RhPd2Pt2 (R-3m) | r2SCAN | absorption cross section per unit volume of a small sphere in water from 400 to 700 nm: 11 μm²/μm³ | absorption cross section per unit volume of a small sphere in water from 700 to 1350 nm: 2.2 μm²/μm³